First-principles data

1. Al<sub>2</sub>GaAsSb<sub>2</sub> in #156, (11-20) slab, 6.4 Å film: PET-OMat-S (machine-learned potential) surface energy 0.5 J/m²